DFT results

When Cd3HgS2Se2 (R3m) is calculated with AM05, the mean density of states in a window of roughly ±0.2 eV centred on EF is 0.359 states/eV per atom.
When Al2AgV (P4/mmm) is calculated with PBEsol, the in-plane ρ0 × λ (⊥ c) is 15.75 10⁻¹⁶ Ω m², the product of resistivity and electron mean free path along the c direction is 20.76 10⁻¹⁶ Ω m², the ν_VRH is 0.307, the longitudinal wave speed cL in a polycrystal is 5.907 km/s, the transverse elastic wave velocity in the polycrystal is 3.116 km/s and the Debye temperature (elastic) is 421.2 K.